First-principles data

complexation reaction [Si(OH)4] + C4H6O6 ⇌ [Si(C4H5O6)(OH)3] + H2O in aqueous medium, ligand, in any protonation state: L-tartrate; DLPNO-CCSD(T)/CBS//B3LYP-D4 plus ωB97M-V/SMD solvation with no outer waters (remark: not checked against measurements, and ωB97M-V/SMD's mean absolute error on binding constants is 8.1 log units); log10 of the equilibrium constant at 25 °C -1.7
dissociative ionization of gas-phase AlHBr by electron impact to give AlBr⁺ + H + 2e⁻; PBE0-D3(BJ)//ωB97X-D3(BJ) (remark: not checked against measurements); thermochemical threshold energy at 0 K 10.50 eV
wurtzite Al0.75Sc0.25N with Y on 8.33% of the cation sites, (0001) film at +3% biaxial strain, one quasi-random Al32Sc12Y4N48 cell, uniform polarization reversal through the layered hexagonal structure; DFT (PBEsol); spontaneous polarization (half the charge switched along c) 83.4 μC/cm²
amorphous InGaZnO4 with a low mass density of 4.75 g cm⁻³, Ga atom (neighbours O at 1.82, 1.84, 1.85 and 1.89 Å; nearest metal Zn at 2.71 Å; 4.13 Å from the defect) at an O vacancy (charge +1; the missing O was bonded to 2 In, 1 Ga and 1 Zn; nearest metals Ga at 1.9 Å, Zn at 2.4 Å, In at 2.7 Å, In at 2.8 Å and Zn at 3.4 Å); HSE06 on r2SCAN geometries (remark: a learned potential made the glass; this form is never the stable one in HSE06); net s spin on the atom (in its PAW sphere) 0.002 electrons; net p spin on the atom (in its PAW sphere) 0.003 electrons; net d spin on the atom (in its PAW sphere) 0.001 electrons
gas-phase reaction RuF5 → RuF4 + F; a collision-limit estimate on ωB97M(2)//PBE0-D3(BJ) (remark: not checked against measurements); log10 of an upper bound on the high-pressure rate constant in s⁻¹ (200 °C) -11.1; log10 of an upper bound on the high-pressure rate constant in s⁻¹ (300 °C) -6.2; log10 of an upper bound on the high-pressure rate constant in s⁻¹ (400 °C) -2.7
hydrogenated amorphous silicon nitride (SiN:H) with 20% H (modelled as Si44N62H26), one Ar atom; r2SCAN+rVV10 (remark: not checked against measurements; the glass is a bond-switching model); solution energy at the lowest site (from the free gas, negative if bound, median over 5 cells) 0.22 eV; solution energy at the lowest site with zero-point energy (from the free gas, negative if bound, median over 5 cells) 0.24 eV
single Ag_Al defect in the first atomic layer of RhAl(110) (Al/Rh termination); r2SCAN+rVV10 on rescaled rev-vdW-DF2 geometries (remark: the same calculation in rev-vdW-DF2 missed its lab check on pure metals); substitution energy (Ag taken from solid Ag, Al returned to solid Al) 2.07 eV; segregation energy (from the like site 4.3 Å deep, negative if this site is favored) -0.95 eV
4H-SiC, silicon vacancy complexed with substitutional nitrogen on the silicon site, in the lowest-energy configuration along its migration path; DD-r2SCAN (remark: not checked against measurements); relaxation volume (charge -2, Fermi level at the valence band top) -8.4 Å³; relaxation volume (charge -2, Fermi level at the conduction band bottom) -9.4 Å³
Mo(CO)4 adsorbed on Mo(110); rev-vdW-DF2 (remark: this method missed its lab check); formation energy (against Mo(s), CH4(g), H2O(g) and H2(g)) 3.47 eV
Br/Ir(111) with 7.9 Br atoms nm⁻² adsorbed on the originally clean surface, reaction HBr(g) → Br(surface) + 1/2 H2(g), lateral cell area of 0.76 nm²; RPBE//r2SCAN+rVV10 (remark: r2SCAN+rVV10 missed its lab check); mean reaction energy (from zero up to this coverage) -0.39 eV
asymmetric 52.2° grain boundary (3 -4 0)/(2 -11 10) (Σ75) in bcc Nb; r2SCAN meta-GGA (remark: may depend on the cell's size); excess volume per area 0.16 Å; shortest Nb-Nb distance 2.52 Å
amorphous Ga-Zn mixed oxide with a molar Ga-to-Zn ratio of 1:2, O atom (bonded to 2 Ga and 2 Zn; to 2 Ga and 1 Zn without the defect; 3.15 Å from the defect) at an O vacancy (charge 0; the missing O was bonded to 2 Ga and 1 Zn; nearest metals Ga at 1.6 Å, Ga at 1.6 Å, Zn at 2.9 Å, Zn at 3.4 Å and Zn at 3.4 Å); r2SCAN meta-GGA (remark: such values missed their lab check; a learned potential made the glass; includes a lasting rearrangement of the glass); quadrupole coupling C_Q of ¹⁷O -3.17 MHz; field-gradient asymmetry η 0.89
an N dangling bond (backed by two Si and one Al) near the interface of Si3N4 on the polar faces of Al0.25Ga0.75N, 1.2 Å into the amorphous Si3N4 from interface 1, the metal face, (0001), of Al0.25Ga0.75N against Si3N4, total charge 0, reaction: N• + H2 → N-H + H; r2SCAN+rVV10 + transition-state theory with a kT/h prefactor (remark: one path at one site in one model; the released atom ends up bonded, not free; an end point may not be fully relaxed; not checked against measurements); log10 of the zero-point-corrected reverse rate per second (at 125 °C) 7.0; log10 of the zero-point-corrected reverse rate per second (at 400 °C) 9.6
InGaZnO4 (R3m) with Al on 6.25% of the Zn sites (7.7×10²⁰ cm⁻³), crystal with Ga and Zn in separate layers, periodic array of neutral dopants, at the undoped r2SCAN lattice, no spin-orbit coupling; r2SCAN meta-GGA (remark: the same calculation in HSE06 missed its lab check); calculated change in the band gap (undoped host with as many electrons in jellium) -0.001 eV; rise of the absorption edge (undoped host with as many electrons in jellium) 1.007 eV; optical effective mass (undoped host with as many electrons in jellium) 0.390 m_e; unscreened plasma energy (undoped host with as many electrons in jellium) 1.65 eV
beta-Si3N4 in P63/m, As on Si's site, net spin 1 μB at charge -2 and 0 μB at charge -3; HISS (remark: it has rearranged away from the named sites; one charge is never the lowest (negative U); such values missed their lab check); emission width at 0 K (hole capture at charge -3) 0.59 eV
Ti(CH3)2Cp2 adsorbed on Si-terminated C49-TiSi2(021) (axes a < c < b); rev-vdW-DF2 (remark: this method missed its lab check); adsorption energy (negative if bound) -1.26 eV; formation energy (against Ti(s), CH4(g) and H2(g)) 10.20 eV
aqueous reaction H2O2 + [Si(OH)3(OGa(OH)3)]⁻ → [Ga(OH)3(OOH)]⁻ + Si(OH)4, undissociated solutes at 1 mol L⁻¹ in pure water, no explicit solvent molecules; ωB97M-V/C-PCM//B3LYP-D4 (remark: checked against only a few measurements); Gibbs energy of reaction at 25 °C 25.8 kJ/mol
Si, iron interstitial defect complexed with substitutional indium, charge 0, spin 3/2, about C2v symmetry, nucleus: Si with 4 Si at 2.34 to 2.36 Å, 4.57 Å from the atom with the most spin, mean of 4 alike; r2SCAN on HSE06 geometries (remark: the isotropic part lacks core polarization); isotropic ²⁹Si hyperfine coupling a -5.31 MHz; axial ²⁹Si hyperfine coupling b (A∥ = a + 2b) -0.69 MHz
tetragonal Al3V in I4/mmm, #139, D0_22 structure, 0.2 at.% excess V; RPBE + dilute-defect thermodynamics (remark: the same calculation in r2SCAN missed its lab check on diffusion in compounds; a lower path may exist; uses lower magnetic states in which it wasn't relaxed); effective activation energy at 300 °C of diffusion by the divacancy, formation plus migration (in the basal plane) 5.08 eV
W(110) slab with a single Sn-for-W substitution at 4.4 Å depth; r2SCAN+rVV10 on rescaled rev-vdW-DF2 geometries (remark: the same calculation in rev-vdW-DF2 missed its lab check on pure metals); substitution energy (Sn taken from solid α-Sn, W returned to solid W) 1.76 eV
gas-phase ion-pair formation e⁻ + MoEt → Mo⁺ + C2H5⁻ + e⁻; B2GP-PLYP-D3(BJ)//ωB97X-D3(BJ) (remark: not checked against measurements); thermochemical threshold energy at 0 K 9.23 eV
gaseous VO2, name: vanadium dioxide; B2GP-PLYP-D3(BJ)//ωB97X-D3(BJ) (remark: not checked against measurements; not a one-electron transition, so may not be a spectrum's first strong band); vertical electron affinity 1.65 eV; anion vertical detachment energy 1.78 eV
GaEt3 adsorbed on bare Cu(111), associative (non-dissociative) adsorption at 1.14 nm⁻²; r2SCAN+rVV10; net Bader charge on the adsorbate -0.20 e; work function change on adsorption -0.55 eV
amorphous Al2O3 on amorphous Si3N4, Al atom (bonded to 4 O at 1.69 to 1.82 Å; 1.2 Å into the amorphous Al2O3 from the interface) in a stack; HSE06 hybrid DFT (remark: one small model of the interface); intrinsic-atomic-orbital (IAO) charge of Al (ground state) 1.37 e